Within PET-OMAD-S (machine-learned potential), Pt4In (I4/m) is found to have a shear modulus (VRH average) of 47.58 GPa, an E_Hill of 132.8 GPa, a C11 of 275.4 GPa, a C12 of 185.4 GPa, a C13 of 183.6 GPa and a C33 of 254.3 GPa.
Within r2SCAN meta-GGA, Ti4Mo2CoNi (I4/mmm) is found to have a density of 7.200 g/cm^3, a mean NN distance of 2.647 angstrom, a cell parameter a of 4.361 angstrom, a unit-cell edge length c of 12.15 angstrom, a mean interatomic distance between nickel and its 8 nearest neighbouring atoms of 2.637 angstrom and a mean interatomic distance between cobalt and its 8 nearest neighbouring atoms of 2.637 angstrom.
cubic Sr₃PbO₄ (Pm3̄m, no. 221) was studied in DFT-LDA, where its CBM effective mass equals 0.33 mₑ.
The (100) surface of MgHg2Te3 (Cmc21) (13.7 Å film) was studied in DFT (PBEsol), where its calculated band-gap energy equals 1.09 eV.
Cu on the Pd site in tetragonal PdTeI (P4₂/mmc, no. 131) (site fraction 1/8) was studied in r2SCAN meta-GGA, where its substitution energy equals 0.88 eV.
Within r2SCAN meta-GGA, the tetragonal Ga₂Sn₂Bi (101) surface (I4/mmm, no. 139) (film 3.8 angstroms in thickness) (remark: doubtful) is found to have a shortest interatomic contact of 2.612 angstrom.
the monoclinic ScWN₃ (010) surface (P2₁/m, no. 11) (film 5.2 angstroms in thickness) was studied in TM, where its electron affinity (EA) equals 2.99 eV.
Si substituting for N in Zr2N2Se (P63/mmc) (1 in 16) was studied in PET-OMat-S (machine-learned potential), where its substitution energy equals 5.95 eV.
D4 AgSbTe₂ was studied in HSE06 hybrid DFT, where its calculated band-gap energy equals 0.00 eV. When AgSbTe2 (rocksalt, Fm-3m) is measured, the band gap is 0.01 eV.
Within DFT (PBEsol), La4NP2Sb (Cmcm) is found to have a formation energy per atom of -1.40 eV/atom.
the hexagonal ZrAuCu (112̄0) surface (P6̄m2, no. 187) (film 13.4 angstroms in thickness) was studied in r2SCAN meta-GGA, where its mean NN distance equals 2.689 angstrom, its z_max − z_min of the slab's atomic positions equals 11.26 angstrom and its shortest interatomic contact equals 2.557 angstrom.
N on the S site (next to 1 Be and 3 Zn) in rhombohedral BeCdZn₂S₄ (R3m, no. 160) (site fraction 1/16) was studied in MACE-MPA-0 (machine-learned potential), where its substitution energy equals 2.05 eV.
Within DFT (PBEsol), Ir on the Co site in tetragonal VCoPtPd (I4̄m2, no. 119) (site fraction 1/8) (remark: doubtful) is found to have a substitution energy of -0.23 eV.
A neutral Fe-on-Pt antisite (site 4 of 5) in FePt12In3 (P4/mmm) (32-atom cell) was studied in DFT (PBEsol), where its mean density of states in a window of roughly ±0.4 eV centred on E_F equals 0.690 states/eV per atom, its spin polarisation of the electronic states near the Fermi level equals -3.93 %, its cell spin magnetic moment equals 11.78 μB and its largest local magnetic moment (spin contribution) equals 3.221 μB.
Within HSE06 hybrid DFT, the (100) surface of Ba2CdAsBi (Cmc21) (4.7 Å film) is found to have a calculated band-gap energy of 1.25 eV.
the orthorhombic TiCo (010) surface (Pnma, no. 62) (film 6.1 angstroms in thickness) was studied in r2SCAN meta-GGA, where its mean density of states in a window of roughly ±0.2 eV centred on E_F equals 1.143 states/eV per atom.
the tetragonal RuNiCuAl₂ (100) surface (I4mm, no. 107) (film 7.4 angstroms in thickness) was studied in HSE06 hybrid DFT, where its mean density of states in a window of roughly ±0.2 eV centred on E_F equals 0.359 states/eV per atom.
tetragonal Fe₂Rh₈PtAuGa₄ (I4/mmm, no. 139) was studied in PBEsol+DMFT, where its calculated band-gap energy equals 0.00 eV.
Within HISS, the (110) surface of LuZn2 (Imma) (9.1 Å film) is found to have a mean density of states in a window of roughly ±0.2 eV centred on E_F of 0.443 states/eV per atom.
Within rVV10, Pt2S3 (R-3m) is found to have a mean density of states in a window of roughly ±0.4 eV centred on E_F of 0.272 states/eV per atom.
A neutral Sr interstitial in NaSrCuF6 (P312) (27-atom cell) was studied in r2SCAN meta-GGA, where its cell spin magnetic moment equals 4 μB and its largest local magnetic moment (spin contribution) equals 1.232 μB.
Within DFT-LDA, Fe substituting for Ir in Ca4IrO6 (R-3c) (1 in 4) is found to have a cell spin magnetic moment of 5 μB and a largest local magnetic moment (spin contribution) of 1.762 μB.
A neutral Te-on-Cd antisite (site 2 of 3) in PbCdSeTe (P1) (36-atom cell) was studied in r2SCAN+rVV10, where its calculated largest gap near E_F equals 0.532 eV and its calculated electronic gap between occupied and empty levels equals 0.532 eV.
Within DFT-LDA, TiTaRuAl5 (P4/mmm) is found to have a mean density of states in a window of roughly ±0.4 eV centred on E_F of 0.638 states/eV per atom.